DFT results

formula; space group; case; theory; enthalpy of formation [eV/atom]
monoclinic V2B5; C2/m; NM calculation; r²SCAN; -0.6
monoclinic Eu2B2O5; P21/c; -; r²SCAN; -2.9
orthorhombic KGa3O5; P212121; -; r²SCAN; -2.0
orthorhombic MgGa2Sb2Te; Imm2; -; r2SCAN+rVV10; -0.4
AgPtO2; Pmmm; -; r²SCAN; -0.4
trigonal Co2Pt9; P-3m1; -; r²SCAN; 0.0
tetragonal NbSb; P4/n; -; r²SCAN; -0.3
BaLaNiPaO6; Pc; -; r2SCAN+U; -3.2